First-principles data

Q: What does r2SCAN-D4//ωB97X-D3(BJ) give for the gas-phase dissociation Ta(NtBu)H → Ta(NtBu) + H (remark: not checked against measurements; a ground state's spin is unsure; lacks the spin-orbit correction)?
A: The bond dissociation energy at 0 K is 2.96 eV.